Formula & Space group & Case & Method & Remark & Result \\
\hline
MoSi2 & I4/mmm & free-standing (110) nanofilm (thickness 0.23 nm), 1 ML, T = 300 K, I ∥ [1-1-1] & RPBE on rescaled r2SCAN geometries & not checked against measurements & ballistic conductance per width 5.28 G₀/nm; ballistic conductance per cross-sectional area 1.79 ×10¹⁵ S/m²; ratio to the bulk's ballistic conductance per area 12.3; ratio to the bulk's conductivity (at the same constant relaxation time) 16.5; share of the ballistic conductance in the majority spin channel 44 % \\
amorphous In-Ga-Zn oxide (In:Ga:Zn = 2:1:3) & - & In atom (bonded to 5 O and 1 H; to 6 O without the defect; 1.95 Å from the defect) at an O vacancy holding one H (charge +1; as H on metal; the missing O was bonded to 2 In and 1 Zn; nearest metals Zn at 1.8 Å, In at 2.0 Å, In at 2.3 Å, In at 3.3 Å and Zn at 3.5 Å) & HSE06 on r2SCAN geometries & such values missed their lab check, which had only other elements; a learned potential made the glass & quadrupole coupling C_Q of ¹¹⁵In 241 MHz \\
Mg single atom on freestanding graphene with a one-hexagon pore whose 6 edge atoms are singly passivated by F & - & - & rev-vdW-DF2 on r2SCAN+rVV10 geometries & not checked against measurements; a lower state that displaces an atom of the sheet isn't counted & barrier to pass through the sheet from its deepest site 1.13 eV \\
CHNH2* decomposition to NH2* + CH* on an Ni-terminated δ-Ni2Si(100) slab with axes labelled so that b < a < c & - & - & optB88-vdW//rev-vdW-DF2 & the same calculation in rev-vdW-DF2 missed its lab check & activation barrier from the adsorbed reactant 1.38 eV \\
H-terminated Ge(111) & - & reaction H* + H* → H2(g) (recombinative desorption) at two neighbouring top atoms (Ge-H and Ge-H), surface supercell of 1.25 nm² & RPBE//r2SCAN+rVV10 & r2SCAN+rVV10 missed its lab check on barriers & activation barrier 1.52 eV; reverse barrier (from the adsorbed products) 0.18 eV \\
inward fluorine diffusion at CoSi2(111) (Si-terminated) & - & 2.0 fluorine atoms nm⁻², surface to subsurface (depth ≤ 2.58 Å), most stable site in each region & RPBE on rescaled rev-vdW-DF2 geometries & not checked against measurements; the thin clean slab is slightly more stable with its upper planes slid; the saddle leads to a state with a displaced host atom & overall barrier (without zero-point energy) 4.60 eV \\
α-quartz SiO2 & P3221 & substitutional Sc impurity at the Si site & DD-RSH-CAM & this method missed its lab check on levels & zero phonon line (electron capture at charge 0) 7.22 eV; relaxation energy (electron capture at charge 0) 1.78 eV; mean phonon energy (electron capture at charge 0) 87 meV; lower bound on the Huang Rhys factor (electron capture at charge 0) 20.4; classical barrier to nonradiative capture (electron capture at charge 0) 4.17 eV; emission peak if radiative (electron capture at charge 0) 5.44 eV \\
the reaction chd* → cyclo[CH2CHCHCHCHCH]* + H* on Ru(0001) precovered with 1.9 (EtCp) per nm² & - & 1.59 nm² cell, chd: 1,3-cyclohexadiene & optB88-vdW//rev-vdW-DF2 & the same calculation in rev-vdW-DF2 missed its lab check on clean surfaces' barriers; the clean surface's cell may differ in width & energy of the transition state less that on the clean surface, both relative to the gas 0.49 eV \\
a-InGaO (In:Ga = 1:1) & - & O atom (bonded to 3 In; to 4 In without the defect; 2.58 Å from the defect) at an O vacancy holding one H (charge +1; as H on metal; the missing O was bonded to 4 In; nearest metals In at 2.2 Å, In at 2.3 Å, In at 2.4 Å, In at 2.5 Å and In at 3.7 Å) & DFT (r2SCAN) & such values missed their lab check; a learned potential made the glass & quadrupole coupling C_Q of ¹⁷O 3.63 MHz; field-gradient asymmetry η 0.81 \\
gaseous Ni(allyl) & - & name: (allyl)nickel & CCSD(T)//ωB97X-D3(BJ) & not checked against measurements & vertical ionization energy 6.78 eV; adiabatic ionization energy 6.39 eV; vertical electron affinity 0.71 eV; adiabatic electron affinity 0.70 eV; anion vertical detachment energy 0.80 eV \\
InAs:C (F-43m, N_C = 6.6×10²⁰ cm⁻³, 3.7% of As sites) & - & neutral dopants in a periodic supercell, lattice constants fixed at the undoped r2SCAN+rVV10 values, without SOC & HSE06 on r2SCAN geometries & this method missed its lab check & rise of the absorption edge (undoped host with as many holes in rigid bands) 0.414 eV; optical effective mass (undoped host with as many holes in rigid bands) 0.457 m_e; unscreened plasma energy (undoped host with as many holes in rigid bands) 1.41 eV \\
amorphous multicomponent oxide with In, Ga and Zn cations in a mole ratio of 2:3:1 & - & O atom (neighbours Ga at 1.85 Å (which has 4 O), Zn at 2.05 Å (5 O), In at 2.24 Å (6 O); 3.04 Å from the defect) at an O vacancy (charge +1; the missing O was bonded to 1 In and 2 Ga; nearest metals Ga at 1.7 Å, In at 2.1 Å, Ga at 2.3 Å, Ga at 3.2 Å and Ga at 3.7 Å) & HSE06 on r2SCAN geometries & not checked against measurements; a learned potential made the glass; this form is never the stable one in HSE06 & isotropic ¹⁷O hyperfine coupling -53.5 MHz; principal ¹⁷O hyperfine value (smallest in size) -45.0 MHz; principal ¹⁷O hyperfine value (middle in size) -45.2 MHz; principal ¹⁷O hyperfine value (largest in size) -70.4 MHz \\
H2S on hydroxylated α-Al2O3(1-102) (4.1 terminal OH, 4.1 bridging OH per nm²) & - & coverage 0.82 per nm², reacted: split into SH (on Al) and H (on O), 1 S-H bond opened & rev-vdW-DF2//r2SCAN+rVV10 & not checked against measurements; other products may be lower & reactive adsorption energy from the gas (negative if exothermic) -1.40 eV \\
4H-SiC(0001) slab with every top-layer silicon atom terminated by one OH group & - & MoOCl4 adsorbed, supercell area 0.98 nm², p_gas = 10 Pa & transition-state theory on r2SCAN+rVV10 & not checked against measurements; an electron probably moves on adsorption; on the hexagonally stacked one of this polytype's two terraces & log10 of the equilibrium fractional coverage by the intact molecule, ignoring reactions (250 °C) -8.0 \\
breakdown of CH3CCN(CH3)CH3 already adsorbed on Al/Ni-terminated NiAl(110) into N(CH3)2* and CH3CC* & - & - & rev-vdW-DF2 & - & C-N distance in the transition state (breaking bond) 2.24 Å; magnitude of the transition state's imaginary frequency (rigid slab) 147 cm-1; net Bader charge on the adsorbate in the transition state -1.68 e; zero-point correction to the forward barrier -0.10 eV \\
CrB-type NbB & Cmcm & (010) top surface, current in that plane and perpendicular to [001], single crystal with fully diffuse surfaces & r2SCAN + a Boltzmann size-effect model & not checked against measurements; its bulk resistivity comes from a calculation that missed its lab check & thin-film resistivity at 295 K (5 nm thick) 33.5 μΩ cm; thin-film resistivity at 295 K (10 nm thick) 23.6 μΩ cm; thin-film resistivity at 295 K (20 nm thick) 18.0 μΩ cm \\
Si4O5N2/Si(001) interface & - & Si dangling bond (backed by three Si, a centre of the Pb family) with added OH near the interface, depth in Si = 0.9 Å, relative to interface 1 & HISS & one site in one model; shallow levels aren't counted; a lower structure may be missing & stable charge across the gap of Si 0.00 e \\
isolated Sc⁰–Se⁰ atom pair & - & lowest electronic state found, head-on collision, vs. center-of-mass energy & scalar-relativistic MP2 & not checked against measurements & distance of closest approach (at 1 eV) 1.740 Å; distance of closest approach (at 3 eV) 1.680 Å; distance of closest approach (at 10 eV) 1.538 Å; distance of closest approach (at 30 eV) 1.318 Å; distance of closest approach (at 100 eV) 1.034 Å; distance of closest approach (at 300 eV) 0.781 Å \\
gas-phase reaction CH3C(O)OH + Si(NH2)(OSiH3)3 → NH3 + Si(OSiH3)3(OC(O)(CH3)) & - & second reactant: a molecular model of an amino group on oxide; surface modeled: silicon oxynitride & ωB97X-D3(BJ) & - & activation entropy at 298 K and 1 bar (from separated reactants, singlet path) -222.6 J/(mol K); zero-point contribution to the activation enthalpy (from separated reactants, singlet path) 5.1 kJ/mol \\
amorphous InGaZnO4 of low density (5.24 g/cm³) & - & O atom (neighbours Zn at 1.96 Å (which has 4 O), Ga at 1.97 Å (4 O), Zn at 2.12 Å (3 O), In at 2.32 Å (4 O); 3.11 Å from the defect) at an O vacancy (charge +1; the missing O was bonded to 1 In and 3 Zn; nearest metals In at 1.9 Å, Zn at 2.3 Å, Zn at 2.3 Å, Zn at 2.5 Å and Ga at 3.8 Å) & HSE06 on r2SCAN geometries & not checked against measurements; a learned potential made the glass; this form is never the stable one in HSE06 & isotropic ¹⁷O hyperfine coupling -126 MHz; principal ¹⁷O hyperfine value (smallest in size) -109 MHz; principal ¹⁷O hyperfine value (middle in size) -110 MHz; principal ¹⁷O hyperfine value (largest in size) -158 MHz \\
Sb adatom on free-standing monolayer 2H-MoTe2 & - & - & r2SCAN+rVV10 & - & most stable charge with Fermi level in mid gap 0.00 e \\
non-crystalline HfO2 layer over a non-crystalline InGaZnO4 underlayer & - & O atom (bonded to 1 Ga at 1.84 Å and 2 In at 2.12 to 2.17 Å; 5.5 Å from the defect's centre; 3.4 Å into the amorphous InGaZnO4 from the interface) at an O vacancy (charge 0; 6.5 Å into the amorphous InGaZnO4 from the interface) in a stack & hybrid DFT (HSE06) & one small model of the interface & intrinsic-atomic-orbital (IAO) charge of O (ground state) -0.84 e \\
the gas-phase reaction BMe2(OAc) → BMe2 + OAc & - & - & a collision-limit estimate on PBE0-D3(BJ) & not checked against measurements & log10 of an upper bound on the high-pressure rate constant in s⁻¹ (200 °C) -38.3; log10 of an upper bound on the high-pressure rate constant in s⁻¹ (300 °C) -28.0; log10 of an upper bound on the high-pressure rate constant in s⁻¹ (400 °C) -20.8 \\
dicobalt hexacarbonyl tert-butylacetylene adsorbed on a free monolayer of WSe2 & - & coverage 0.66 per nm², intact & r2SCAN+rVV10 & - & net Bader charge on the adsorbate -0.06 e; vacuum level shift on adsorption 0.17 eV \\